First-principles data

1. Fe adatom at a close-packed Ag(100) step: r2SCAN+rVV10 (remark: the adatom is metastable, as it's lower once it enters or rearranges the surface) distance to the nearest Ag atom (at the step's foot) 2.60 Å, Bader charge (at the step's foot) 0.39 e, magnitude of its Hirshfeld spin moment (at the step's foot) 3.38 μB